Computed values

Within PBEsol, adsorbed atomic H on the (110) surface of Mo (Im-3m) (unreconstructed vicinal (5 4 -1) surface, steps along [1-11], terrace width 11.5 Å, one H per 8.1 Å of step length, H at a step site, bound to 2 step-edge and 1 step-foot Mo atoms) (remark: converged only to about 0.04 eV) is found to have a work function change relative to the clean surface of 0.01 eV. Within PBEsol, the solute Au on the (111) surface of Ni (Fm-3m) (unreconstructed (557) slab with close-packed, square-faceted steps and 12.0 Å terraces, Au incorporated into the step edge on Ni lattice sites at 7.3 Å intervals) (remark: converged only to about 0.04 eV) is found to have a work function change relative to the clean surface of 0.06 eV. Adsorbed atomic Cl on the (100) surface of Cu (Fm-3m) (Cl bound to 4 terrace Cu midway between steps, Cl–Cl spacing 7.6 Å parallel to the steps, which run along [011] between 11.4 Å terraces on non-reconstructed vicinal (9 -1 1)) was studied in PBEsol (remark: converged only to about 0.04 eV), where its work function change relative to the clean surface equals 0.01 eV. Within PBEsol, the solute Al on the (0001) surface of Ru (P63/mmc) (unreconstructed, with the A step (close-packed, with a square microfacet), on the vicinal (01-19) surface with terraces 10.5 Å wide on average, between A and B steps in turn, one Al per 8.1 Å of step, with Al in place of a step-edge Ru atom) (remark: converged only to about 0.04 eV) is found to have a work function change relative to the clean surface of -0.01 eV.